DFT results

With DFT-r2SCAN, we obtain for InMgSc (space group P6_3/mmc) a colour CIELAB (L*) of 71, a colour CIELAB (a*) of 7, a colour CIELAB (b*) of -2 and a colour CIELAB (C*) of 7.

With DFT-r2SCAN, we obtain for Ca2Ir3PdSn4 (space group P-4m2) a colour CIELAB (L*) of 79, a colour CIELAB (a*) of 2, a colour CIELAB (b*) of 9 and a colour CIELAB (C*) of 9.

Calculations on AgCuGe2Te4 (space group Fmm2) with r2SCAN+rVV10 yield a colour CIELAB (L*) of 65, a colour CIELAB (a*) of 2, a colour CIELAB (b*) of -2 and a colour CIELAB (C*) of 3.

Calculations on AlTa2Zn3 (space group P6_3/mmc) with DFT-r2SCAN yield a colour CIELAB (L*) of 76, a colour CIELAB (a*) of -2, a colour CIELAB (b*) of 0.00 and a colour CIELAB (C*) of 2.

Calculations on GaLa2Pd9 (space group Cmmm) with DFT-r2SCAN yield a colour CIELAB (L*) of 81, a colour CIELAB (a*) of 2, a colour CIELAB (b*) of 3 and a colour CIELAB (C*) of 3.

Calculations on BCCoPu (space group P4/nmm) with DFT-r2SCAN yield a colour CIELAB (L*) of 77, a colour CIELAB (a*) of 0.00, a colour CIELAB (b*) of 6 and a colour CIELAB (C*) of 6.

Calculations on Ga2Pd3Sc (space group P-3m1) with DFT-r2SCAN yield a colour CIELAB (L*) of 72, a colour CIELAB (a*) of 1, a colour CIELAB (b*) of 7 and a colour CIELAB (C*) of 7.

Calculations on Ir6MnV (space group P4/mmm) with DFT-r2SCAN yield a colour CIELAB (L*) of 86, a colour CIELAB (a*) of 0.00, a colour CIELAB (b*) of -1 and a colour CIELAB (C*) of 1.

Calculations on CaCo3Si2 (space group P6/mmm) with DFT-r2SCAN yield a colour CIELAB (L*) of 77, a colour CIELAB (a*) of -1, a colour CIELAB (b*) of 11 and a colour CIELAB (C*) of 11.

With DFT-r2SCAN, we obtain for Ca6RuSr2 (space group Fm-3m) a colour CIELAB (L*) of 80, a colour CIELAB (a*) of 1, a colour CIELAB (b*) of -1 and a colour CIELAB (C*) of 2.

Calculations on AgIn4Mg5 (space group P4/mmm) with DFT-r2SCAN yield a colour CIELAB (L*) of 93, a colour CIELAB (a*) of 2, a colour CIELAB (b*) of 3 and a colour CIELAB (C*) of 3.

Calculations on Hf2PS2 (space group R-3m) with r2SCAN+rVV10 yield a colour CIELAB (L*) of 66, a colour CIELAB (a*) of 16, a colour CIELAB (b*) of 17 and a colour CIELAB (C*) of 23.